First-principles data

With HSE06, we obtain for a neutral Bi vacancy (site 2 of 3) in MgBi4O8 (space group P-1) (26-atom cell, from the pure elements) (remark: doubtful: it includes the strain energy of another functional's geometry) a ΔE$_{f}$ of 6.3 eV.

With GW (G0W0 from r²SCAN), we obtain for Bi substituting for In in In2S3 (space group R-3c) (1 in 16) a theoretical widest band gap in the vicinity of the Fermi level of 1.337 eV and a theoretical energy gap between occupied and unoccupied states of 1.337 eV. In experiments on undoped In2S3 (β, I41/amd), the band gap is 2.1 eV (indirect).

Calculations on MoO$_{12}$Y$_{6}$ (space group R-3, rhombohedral) with MACE-MPA-0 (machine-learned potential) yield a G$_{VRH}$ of 60.40 GPa, a Hill Young's modulus E$_{H}$ of 157.8 GPa, a second-order elastic constant C$_{11}$ of 208.7 GPa, a second-order elastic constant C$_{12}$ of 107.6 GPa, a second-order elastic constant C$_{13}$ of 86.90 GPa and a second-order elastic constant C$_{33}$ of 244.2 GPa.

Calculations on a (010) film of TiRh2 (about 12 Å thick, with Ta for the outermost Ti) with HSE06 yield an E$_{vac}$ − E$_{F}$ of 4.9 eV.

With r2SCAN, we obtain for Cd$_{3}$SeTe$_{2}$ (space group Cc, monoclinic) a cell parameter a of 7.855 Å, a b-axis length of 13.61 Å and a length of lattice vector c of 7.851 Å.

Calculations on the (11-20) MgO$_{3}$Zn$_{2}$ surface (space group P-3m1, trigonal) (9.0 Å thick film) with LDA (remark: doubtful: it includes the strain energy of another functional's geometry) yield a surface formation energy of 2.0 J m-2.

Calculations on palladium-site hafnium (Hf$_{\mathrm{Pd}}$) (site 1 of 3) in PdSe (space group P4$_{2}$/m, tetragonal) (1 of 16 replaced) with GAM yield a substitution energy of -1.5 eV.

With HSE06, we obtain for a neutral tin-on-silicon antisite (Sn$_{\mathrm{Si}}$) (site 2 of 2) in Ge$_{3}$Si$_{2}$Sn (space group P2$_{1}$, monoclinic) (24 atoms per supercell, pure elements as reference) (remark: doubtful: it includes the strain energy of another functional's geometry) a ΔE$_{f}$ of 0.2 eV.